DFT results

formula & symmetry & theory & n & birefringence & experimental value \\
\hline
NaBeBN$_2$ & No. 69 & r2SCAN, of the electrons alone, at long wavelengths & 1.921 & 0.364 & - \\
PdPS & Pbcn & r2SCAN, of the electrons alone, at long wavelengths & 3.378 & 1.128 & - \\
AlO(OH) & No. 31 & r2SCAN, of the electrons alone, at long wavelengths & 1.735 & 0.065 & AlO(OH) (diaspore, Pnma): size of the birefringence = 0.048 (single crystal, at 589 nm); AlO(OH) (phase not stated): refractive index = 1.65 (at 589 nm, mean index; made by steam hydration of Al2O3; neither diaspore nor boehmite) \\
rhombohedral YOF & No. 166 & r2SCAN, of the electrons alone, at long wavelengths & 1.799 & 0.064 & YOF (orthorhombic): refractive index = 1.76 (at 589 nm) \\
sodium magnesium aluminum fluoride NaMgAlF$_6$ & No. 146 & r2SCAN, of the electrons alone, at long wavelengths & 1.365 & 0.000 & - \\
Li$_2$CdGeO$_4$ & No. 31 & r2SCAN, of the electrons alone, at long wavelengths & 1.815 & 0.075 & - \\
BaMgAsH & No. 156 & r2SCAN, of the electrons alone, at long wavelengths & 2.680 & 0.090 & - \\
TlIO$_3$ & No. 160 & r2SCAN, of the electrons alone, at long wavelengths & 2.067 & 0.159 & TlIO3 (phase not stated): refractive index = 2.04 (at 532 nm, in the basal plane, 298 K) \\